First-principles data

formula, space group, system, method, result
lautite (CuAsS), Pnma, "P substituting for As, 1 in 16", BLYP, density of states within about 0.4 eV of the Fermi energy 0.069 states/eV per atom
W3Mo2S10, -, sheet, DFT-r2SCAN, conduction band minimum below the vacuum level 4.22 eV